Q: What does rev-vdW-DF2 give for B6N5As (space group R32)?
A: The hole effective mass (harmonic mean over directions) is 0.441 m_e.

Q: What does PBE give for Na2OsO4 (space group P-62m) (-3.6% biaxial strain in the (0001) plane) (remark: doubtful: the gap is so narrow that the bands may be inverted)?
A: The hole effective mass (harmonic mean over directions) is 1.400 m_e.

Q: What does LDA give for In2GaAl2As5 (space group Imm2)?
A: The hole effective mass (harmonic mean over directions) is 0.100 m_e.

Task: estimate the PBEsol result for NaK₃Te₂O₆ (space group P3̄, No. 147) (-2.4% (0001) biaxial strain).
Answer: hole effective mass (harmonic mean over directions) 2.042 m_e, total energy per atom referenced to zero strain 6.051 meV/atom and average in-plane stress (σ_xx + σ_yy)/2 (tensile > 0) -2.200 GPa